Task: estimate the MS2 result for Al substituting for Si in MoSiAs in P4/nmm (1 in 8) (remark: doubtful: it includes the strain energy of another functional's geometry).
Answer: ΔE_sub -0.43 eV